Formula; Space group; Case; Functional; Remark; Defect formation energy with EF halfway between the VBM and CBM [eV]
α-GaPO4; P3121; O vacancy, site 6c at 0.09 0.68 0.27, in the growth that favours it most; r²SCAN with HSE06 band edges; further charges may be stable; 0.94
monoclinic CdBiS2Br; No. 12; O atom occupying a Br lattice site (O_Br), optimal growth conditions for forming the defect; r²SCAN with HSE06 band edges; -; 1.62